DFT results

| Crystal | Space group | Functional | Result |
|---|---|---|---|
| B32 NaIn | - | DFT-r2SCAN | In 5s partial density of states at the Fermi level per eV per In atom 0.072; In 5p partial density of states at the Fermi level per eV per In atom 0.15 |
| AlSiTe3 | P-31m, no. 162 | r2SCAN+rVV10 | stiffness coefficient c11 104 GPa; stiffness coefficient c12 28.1 GPa; stiffness coefficient c13 8.0 GPa; stiffness coefficient c33 29.0 GPa; stiffness coefficient c44 7.5 GPa; stiffness coefficient c15 1.9 GPa |